DFT results

At the ωB97M-V//ωB97X-D3(BJ) level, gaseous WF5(NEtMe) (name: (ethylmethylamido)pentafluorotungsten) (remark: the ion is at best metastable) shows a change in the cation's energy on relaxing from the neutral's geometry of -0.97 eV.

At the ωB97M-V//ωB97X-D3(BJ) level, gaseous AlH(NEtMe) (name: (ethylmethylamido)hydridoaluminium) shows a change in the cation's energy on relaxing from the neutral's geometry of -1.14 eV and a change in the anion's energy on relaxing from the neutral's geometry of -0.44 eV.

According to ωB97M-V//ωB97X-D3(BJ), gaseous SH(NMe2) (name: (dimethylamido)hydridosulfur) has a change in the cation's energy on relaxing from the neutral's geometry of -1.32 eV.

At the ωB97M-V//ωB97X-D3(BJ) level, gaseous SrF2 (name: strontium difluoride) shows a change in the cation's energy on relaxing from the neutral's geometry of -1.05 eV and a change in the anion's energy on relaxing from the neutral's geometry of -0.06 eV.